DFT results

Compound  Space group  System  Method  Calculated smallest direct gap [eV]  Direction-averaged hole mass mh (harmonic mean) [m0]  E(ε) − E(0) [meV per atom]  Average in-plane stress (tensile positive) [GPa]
CdZn6Se7  R3m  +1.5% biaxial strain in the (0001) plane, other dimensions held  hybrid DFT (HSE06)  1.858  0.441  4.582  1.980